Within optB88-vdW//rev-vdW-DF2, the decomposition of surface-bound CH3N to surface-bound CH3 and nitrogen adatom on Mo(111) (remark: the same calculation in rev-vdW-DF2 missed its lab check) is found to have a reaction barrier measured from the adsorbed reactant of 1.04 eV.
Within rev-vdW-DF2, Ru(0001): cyclo[CH(CH3)CH2CH2CH2CH2]* → cyclo[C(CH3)CH2CH2CH2CH2]* + H* (remark: this method missed its lab check) is found to have a reaction barrier measured from the adsorbed reactant of 0.79 eV and an apparent activation energy relative to the gas-phase reactant of 0.02 eV.
Within optB88-vdW//rev-vdW-DF2, the reaction Al(CH3)2ClF* → Al(CH3)ClF* + CH3* on Al-terminated γ-TiAl(110) (remark: the same calculation in rev-vdW-DF2 missed its lab check) is found to have a reaction barrier measured from the adsorbed reactant of 0.87 eV.
the reaction cyclo[C(CH2CH3)(SiCl2)CHCHCHCH]* → (EtCp)* + SiCl2* on Ni/Si-terminated NiSi(111) was studied in r2SCAN+rVV10//rev-vdW-DF2 (remark: the same calculation in rev-vdW-DF2 missed its lab check; a lower path, on which other bonds change too, may exist; a much lower path may exist), where its reaction barrier measured from the adsorbed reactant equals 1.77 eV.
Within optB88-vdW//rev-vdW-DF2, the reaction cyclo[CH2CH2CH2CH2CH2CH]* → cyclo[CH2CH2CH2CH2CHCH]* + H* on Ir(211) (remark: the same calculation in rev-vdW-DF2 missed its lab check) is found to have a reaction barrier measured from the adsorbed reactant of 0.37 eV.
Within rev-vdW-DF2, the dissociation of adsorbed OH into adsorbed H and O on Rh(111) with 6.0 preadsorbed CH3C per nm² (supercell area of 1.01 nm²) (remark: this method missed its lab check on clean surfaces' barriers) is found to have a reaction barrier measured from the adsorbed reactant of 0.92 eV, an Ea,rev (from separately adsorbed products) of 1.12 eV and a transition-state energy relative to that on the clean surface, both referenced to the gas phase of 0.11 eV.
the reaction Ta(NH2)F5* → Ta(HF)(NH)F4* on N-terminated ε-TaN(10-11) was studied in rev-vdW-DF2 (remark: this method missed its lab check; a bond is so stretched that an adsorbate may be little more than its pieces; the barrier may be far too high, as the path may not begin at the reactant's lowest pose; only an estimate, as no saddle converged), where its reaction barrier measured from the adsorbed reactant equals 1.24 eV.
the reaction Mo((CH3)3CN)(NH)* → Mo((CH3)3CNH)N* on Mo/N-terminated β-Mo2N(001) was studied in rev-vdW-DF2 (remark: this method missed its lab check; the program warned about an electronic state), where its reaction barrier measured from the adsorbed reactant equals 2.73 eV.
Within optB88-vdW//rev-vdW-DF2, splitting of chemisorbed CH3C(CH2)(CH3)N into adsorbed CH3C(CH2)CH3 and a nitrogen adatom on Si-terminated MoSi2(112) with the tetragonal structure (remark: the same calculation in rev-vdW-DF2 missed its lab check; the surface itself rearranges) is found to have a reaction barrier measured from the adsorbed reactant of 0.74 eV.
loss of one H atom from adsorbed SiHCl3 to the surface, forming SiCl3* and H*, on Si-terminated CoSi2(111) was studied in rev-vdW-DF2 (remark: this method missed its lab check), where its reaction barrier measured from the adsorbed reactant equals 0.60 eV and its apparent activation energy relative to the gas-phase reactant equals 0.21 eV.
Within rev-vdW-DF2, the reaction Ir(EtCp)* → Ir(cyclo[C(CHCH3)CHCHCHCH])* + H* on Si-terminated IrSi(011) (axes b < a < c) (remark: this method missed its lab check; the barrier may be too low, as DFT didn't follow the whole path) is found to have a reaction barrier measured from the adsorbed reactant of 0.85 eV.
Within optB88-vdW//rev-vdW-DF2, the reaction Ti(N(CH3)2)Cl2* → Ti(N(CH3)2)Cl* + Cl* on Al-terminated Al3Ti(110) (remark: the same calculation in rev-vdW-DF2 missed its lab check) is found to have a reaction barrier measured from the adsorbed reactant of 0.47 eV.
the reaction Ru(Me-amd)2(CO)2* → Ru(Me-amd)(CO)2* + Me-amd* on Al-terminated RuAl(100) (Me-amd: N,N'-dimethylacetamidinate) was studied in optB88-vdW//rev-vdW-DF2 (remark: the same calculation in rev-vdW-DF2 missed its lab check; the saddle is mainly another motion than the bond's breaking), where its reaction barrier measured from the adsorbed reactant equals 0.98 eV and its apparent activation energy relative to the gas-phase reactant equals -1.45 eV.
the decomposition of surface-bound BHCl to surface-bound BH and chlorine adatom on Cu(111) was studied in rev-vdW-DF2 (remark: this method missed its lab check), where its reaction barrier measured from the adsorbed reactant equals 0.48 eV.
Within rev-vdW-DF2, the step Al(acac)Cl2_ad → Al(acac)Cl_ad + Cl_ad on the Al/Co-terminated CoAl(110) slab (acac: acetylacetonate) (remark: this method missed its lab check; the saddle has no imaginary mode on a rigid slab) is found to have a reaction barrier measured from the adsorbed reactant of 0.30 eV and an apparent activation energy relative to the gas-phase reactant of -1.81 eV.
Within r2SCAN+rVV10//rev-vdW-DF2, the elementary step CHCHCCHCHC* + * → CCHCHC* + C2H2* on W(110) (remark: the same calculation in rev-vdW-DF2 missed its lab check) is found to have a reaction barrier measured from the adsorbed reactant of 0.33 eV.
the reaction AlH(acac)* → Al(acac)* + H* on Ni(111) (acac: acetylacetonate) was studied in RPBE//rev-vdW-DF2 (remark: the top lies below the separated reactants or products), where its reaction barrier measured from the adsorbed reactant equals -0.02 eV.